{"compound": "Al5Sr5Si3H2", "space_group": "R3m, no. 160", "method": "PBEsol", "volume per atom [Å³/atom]": 23}
{"compound": "HfSiTe4", "space_group": "Cmc21, no. 36", "method": "HSE06+D3", "volume per atom [Å³/atom]": 27}
{"compound": "Bi3LaS6", "space_group": "Pmn21, no. 31", "method": "r2SCAN+rVV10", "volume per atom [Å³/atom]": 25}
{"compound": "Ga4Zn4Ca7", "space_group": "P-43m, no. 215", "method": "r2SCAN+rVV10", "volume per atom [Å³/atom]": 24}
{"compound": "Hg3Na2K3", "space_group": "P63/mcm, no. 193", "method": "r2SCAN+rVV10", "volume per atom [Å³/atom]": 34}
{"compound": "AuBI4", "space_group": "P-42c, no. 112", "method": "r2SCAN+rVV10", "volume per atom [Å³/atom]": 35}
{"compound": "Tc3B4C", "space_group": "P-6m2, no. 187", "method": "r2SCAN", "volume per atom [Å³/atom]": 9}
{"compound": "ZrThBr8", "space_group": "C2, no. 5", "method": "r2SCAN+rVV10", "volume per atom [Å³/atom]": 34}